[vdW-DF-C09] ordered Sc0.6Al0.4N (C2/m), (100) surface plane, 13.9 Å slab: IP = 4.5 eV
[HSE06@PBE] ordered In0.75Al0.25P (P3m1), (11-20) surface plane, 4.1 Å slab: IP = 6.1 eV
[SCAN] zincblende boron monophosphide (F-43m), (110) surface plane, 8.0 Å slab: IP = 5.9 eV
[r2SCAN] θ-Al2O3 (C2/m), (001) surface, 16.5 Å film: IP = 6.8 eV
[LDA] ordered HfSe0.75S1.25 (Cm), two-dimensional crystal, 3-layer stack: IP = 6.1 eV
[HSE06@PBE] AlGa2P3 (Imm2), (010) surface plane, 11.7 Å slab: IP = 6.0 eV
[HSE06] BiSb3Se3Te3, neutral Se-on-Te antisite defect (site 3 of 3) in a sheet, supercell of 20 atoms (remark: doubtful): IP = 5.3 eV
[LDA] Mo3S4Se2, neutral S-on-Se antisite defect (site 2 of 2) in a sheet, supercell of 27 atoms (remark: doubtful): IP = 5.8 eV
[PBEsol] ordered In0.2Ga0.4Al0.4As (R3m), (11-20) surface plane, 8.1 Å slab: IP = 5.1 eV
[HSE06] YCN (C2/m), (010) surface, 9.3 Å film: IP = 3.3 eV
[vdW-DF-cx] BiSbSc2Se4Te2 (Cm), two-dimensional crystal, 1 ML (remark: doubtful): IP = 4.7 eV
[PBE+D3(BJ)] α-PtO2 (P-3m1), sheet, 2 layers: IP = 7.0 eV